Crystal, Case, Functional, Remark, Dissociation energy at 0 K [eV]
ReO₂(NH₂)⁺ formation from gaseous ReO₃(NH₂)⁺ by neutral loss of O, -, ωB97M-V//ωB97X-D3(BJ), not checked against measurements, 3.78
the gas-phase dissociation W(OMe)2⁻ → W(OMe) + OCH3⁻, -, ωB97M-V//ωB97X-D3(BJ), not checked against measurements; a ground state's spin is unsure; the ion is at best metastable, 3.69
gas-phase dissociation GeCl3(NHtBu)⁺ → GeCl3⁺ + NHtBu, -, ωB97M-V//ωB97X-D3(BJ), not checked against measurements; the ion is at best metastable, 3.08
fragmentation pathway [MoOS]⁺ → MoO + [S]⁺ (gas phase), -, ωB97M-V//ωB97X-D3(BJ), not checked against measurements, 6.69
gas-phase dissociation SiHMe2⁻ → SiHMe⁻ + CH3, -, ωB97M-V//ωB97X-D3(BJ), not checked against measurements, 3.04
removal of a neutral PF₃ fragment from Pt(PF₃)₂⁺ in vacuum to leave Pt(PF₃)⁺, -, ωB97M-V//ωB97X-D3(BJ), not checked against measurements; far from the other functionals, 1.92
the gas-phase dissociation AlMe2(NH3)⁻ → AlMe(NH3) + CH3⁻, -, ωB97M-V//ωB97X-D3(BJ), not checked against measurements, 2.45
gas-phase dissociation Si(NMe2)3(NEtMe)⁺ → Si(NMe2)3 + NEtMe⁺ (rearranged), -, ωB97M-V//ωB97X-D3(BJ), not checked against measurements, 2.25
the gas-phase dissociation ZnCl(Me-amd)⁺ → ZnCl + Me-amd⁺ (rearranged), "Me-amd: N,N'-dimethylacetamidinato", ωB97M-V//ωB97X-D3(BJ), not checked against measurements, 4.06
removal of a neutral NCO fragment from P(NCO)₃⁺ in vacuum to leave P(NCO)₂⁺, -, ωB97M-V//ωB97X-D3(BJ), not checked against measurements, 2.24
gas-phase dissociation MgMeCl⁻ → MgCl⁻ + CH3, -, ωB97M-V//ωB97X-D3(BJ), not checked against measurements, 1.59
gas-phase dissociation RuCpEt(CO)2⁺ → RuEt(CO)2⁺ + Cp, -, ωB97M-V//ωB97X-D3(BJ), not checked against measurements, 3.12